Calculations on the Ta-C pair (Ta on Cu's site and interstitial C) in Cu [Fm-3m] (108-site supercell, 1.98 Å apart, sharing 4 host neighbours, C beside 5 Cu) with RPBE on rescaled r2SCAN geometries (remark: not checked against measurements) yield a binding energy (positive if they attract) of 0.978 eV. Calculations on an Sr adatom on suspended graphene containing a divacancy (DV) with HSE06+rVV10 on r2SCAN+rVV10 geometries (remark: the same calculation in r2SCAN+rVV10 missed its lab check) yield a binding energy (at its deepest site, against the free atom, positive if bound) of 3.22 eV, an energy relative to the free atom (at the transition state for passing through) of 1.76 eV, an energy relative to an adatom on the pristine sheet (at its deepest site) of -2.20 eV and an energy relative to an adatom on the pristine sheet (at the transition state for passing through) of 2.78 eV. Calculations on one Na atom on suspended single-layer 1T-PtS$_{2}$ with a closest-spaced pair of V_S, one per face with rev-vdW-DF2 on r2SCAN+rVV10 geometries (remark: the same calculation in r2SCAN+rVV10 missed its lab check; the empty opening is metastable) yield a binding energy (at its deepest site, against the free atom, positive if bound) of 2.56 eV, an energy relative to the free atom (at the transition state for passing through) of -0.06 eV, an energy relative to an adatom on the pristine sheet (at its deepest site) of -0.87 eV and an energy relative to an adatom on the pristine sheet (at the transition state for passing through) of 1.63 eV. Calculations on single Bi atom on freestanding monolayer h-BN with a tetravacancy (one B and its three nearest neighbours missing) with RPBE on r2SCAN+rVV10 geometries (remark: the same calculation in r2SCAN+rVV10 missed its lab check) yield a binding energy (at its deepest site, against the free atom, positive if bound) of 0.53 eV, an energy relative to the free atom (at the transition state for passing through) of 2.93 eV, an energy relative to an adatom on the pristine sheet (at its deepest site) of -0.65 eV and an energy relative to an adatom on the pristine sheet (at the transition state for passing through) of 2.81 eV.